{"formula": "amorphous In-Ga-Zn oxide (In:Ga:Zn = 3:1:1)", "case": "O atom (bonded to 1 In, 1 Ga and 1 Zn at 1.82 to 2.17 Å), defect-free, quenched sample 6", "xc": "r2SCAN meta-GGA", "remark": "such values missed their lab check; a learned potential made the glass", "¹⁷O quadrupolar coupling constant C_Q [MHz]": 4.73, "EFG tensor asymmetry": 0.43}
{"formula": "reaction MoCp(CO)2(NO)* → MoCp(CO)2* + NO* on Mo(321) precovered with 10.8 O per nm²", "case": "lateral cell area: 1.67 nm²", "xc": "RPBE//rev-vdW-DF2", "remark": "the clean surface's value is doubtful", "transition-state energy relative to that on the clean surface, both referenced to the gas phase [eV]": 3.58}